First-principles data

Calculations on the reaction OH(surface) + 1/2 Br2(g) → Br(surface) + 1/2 O2(g) + 1/2 H2(g) on hydroxylated α-Al2O3(0001), with 15.3 bridging OH per nm², after replacing 0.7 OH per nm² by Br (1.37 nm² cell) with RPBE//r2SCAN+rVV10 (remark: not checked against measurements) yield a ΔE<sub>r</sub> averaged over coverage from 0 to this value of 2.19 eV.
With HSE06//r2SCAN+rVV10, we obtain for the reaction H(g) → H(surface) on initially bare (111)-oriented bixbyite In<sub>2</sub>O<sub>3</sub> after a surface uptake of 4.5 × 10¹⁴ H atoms/cm² (1.78 nm² cell) (remark: not checked against measurements; a rebuilt layer, which a real surface needn't reach; electrons probably enter the slab's conduction band, so it's sensitive to the cell and method; its electronic state is in doubt) a ΔE<sub>r</sub> averaged over coverage from 0 to this value of -2.63 eV.
With RPBE//r2SCAN+rVV10, we obtain for the reaction Cl(g) → Cl(surface) on initially unpassivated platinum (110) surface with chlorine adsorbed to an areal density of 6.9 atoms/nm² (0.87 nm² cell) (remark: r2SCAN+rVV10 missed its lab check; its electronic state is in doubt; r2SCAN+rVV10's magnetism here may be an artefact) a ΔE<sub>r</sub> averaged over coverage from 0 to this value of -2.60 eV.
With RPA@PBEsol//r2SCAN+rVV10, we obtain for the reaction HF(g) → HF(surface, split or whole) on initially bare Si(100), with buckled dimers (p(2×2)), after adsorbing 0.8 HF per nm² (1.18 nm² cell) (remark: r2SCAN+rVV10 missed its lab check on metals) a ΔE<sub>r</sub> averaged over coverage from 0 to this value of -2.91 eV.
With RPBE//r2SCAN+rVV10, we obtain for the reaction 1/2 O2(g) → O(surface) on initially unpassivated aluminum (111) surface with oxygen adsorbed to an areal density of 21.8 atoms/nm² (0.83 nm² cell) (remark: r2SCAN+rVV10 missed its lab check; a rebuilt layer, which a real surface needn't reach) a ΔE<sub>r</sub> averaged over coverage from 0 to this value of -4.29 eV and a coverage-averaged reaction energy, 14.5 nm⁻² → this coverage of -4.35 eV.
Calculations on the reaction 1/2 H2(g) → H(surface) on wurtzite ZnO(10-10) with 1.5 H/nm² adsorbed on the bare surface (1.34 nm² cell) with rev-vdW-DF2//r2SCAN+rVV10 (remark: not checked against measurements) yield a ΔE<sub>r</sub> averaged over coverage from 0 to this value of -0.25 eV.
Calculations on the reaction HBr(g) → Br(surface) + 1/2 H2(g) on initially bare Cu(111), after adsorbing 13.7 Br per nm² (0.66 nm² cell) with r2SCAN+rVV10 (remark: this method missed its lab check; a rebuilt layer, which a real surface needn't reach) yield a ΔE<sub>r</sub> averaged over coverage from 0 to this value of -0.85 eV.
With r2SCAN+rVV10, we obtain for the reaction H2S(g) → S(surface) + H2(g) on initially unpassivated ruthenium (0001) surface with sulfur adsorbed to an areal density of 15.9 atoms/nm² (0.76 nm² cell) (remark: this method missed its lab check; a rebuilt layer, which a real surface needn't reach) a ΔE<sub>r</sub> averaged over coverage from 0 to this value of -1.26 eV.
With r2SCAN+rVV10, we obtain for the reaction N(surface) + 3 HF(g) → 3 F(surface) + NH3(g) on initially clean AlN(10-10) with 1.1 nm⁻² of N replaced, each by 3 F (0.93 nm² cell) (remark: not checked against measurements) a ΔE<sub>r</sub> averaged over coverage from 0 to this value of -7.07 eV.
Calculations on the reaction O(surface) + 2 HCl(g) → 2 Cl(surface) + H2O(g) on initially bare NiO(100), after replacing 0.7 O per nm² by 2 Cl each (1.38 nm² cell) with rev-vdW-DF2//r2SCAN+rVV10 (remark: not checked against measurements) yield a ΔE<sub>r</sub> averaged over coverage from 0 to this value of -1.48 eV.
With r2SCAN+rVV10, we obtain for the reaction O(surface) + F2(g) → 2 F(surface) + 1/2 O2(g) on initially clean MgO(100) with 2.8 nm⁻² of O replaced, each by 2 F (1.41 nm² cell) (remark: not checked against measurements; a rebuilt layer, which a real surface needn't reach) a ΔE<sub>r</sub> averaged over coverage from 0 to this value of -5.34 eV.
Calculations on the reaction Br(g) → Br(surface) on Br/Ge(100), coverage 6.3 Br nm⁻², adsorbed on the clean p(2×2) buckled-dimer reconstruction (1.28 nm² cell) with rev-vdW-DF2//r2SCAN+rVV10 (remark: r2SCAN+rVV10 missed its lab check on metals) yield a ΔE<sub>r</sub> averaged over coverage from 0 to this value of -2.95 eV.
Calculations on the reaction 1/2 F2(g) → F(surface) on Mo(110)-(2×1)-O (0.5 ML, threefold hollow sites) after adsorption of 14.3 F atoms/nm² (1.12 nm² cell) with RPBE//r2SCAN+rVV10 (remark: r2SCAN+rVV10 missed its lab check; a rebuilt layer, which a real surface needn't reach) yield a ΔE<sub>r</sub> averaged over coverage from 0 to this value of -2.95 eV and a coverage-averaged reaction energy, 10.7 nm⁻² → this coverage of -2.74 eV.
Calculations on the reaction OH(surface) + 1/2 F2(g) → F(surface) + 1/2 O2(g) + 1/2 H2(g) on F-exchanged α-cristobalite SiO<sub>2</sub>(101) (initially 4.9 single silanols per nm², 3.7 OH per nm² replaced by F) (1.63 nm² cell) with HSE06//r2SCAN+rVV10 (remark: not checked against measurements) yield a ΔE<sub>r</sub> averaged over coverage from 0 to this value of -0.66 eV.
Calculations on the reaction O(surface) + F2(g) → 2 F(surface) + 1/2 O2(g) on reconstruction of the F-bearing fluorinated (-111) facet of m-HfO<sub>2</sub>, with 4.6 O removed per nm² and 2 F put in place of each (1.31 nm² cell) with HSE06//r2SCAN+rVV10 (remark: not checked against measurements; a rebuilt layer, which a real surface needn't reach) yield a ΔE<sub>r</sub> averaged over coverage from 0 to this value of -4.41 eV.
Calculations on the reaction O(g) → O(surface) on initially unpassivated rhodium (100) surface with oxygen adsorbed to an areal density of 7.0 atoms/nm² (1.15 nm² cell) with r2SCAN+rVV10 (remark: this method missed its lab check; its electronic state is in doubt) yield a ΔE<sub>r</sub> averaged over coverage from 0 to this value of -4.99 eV.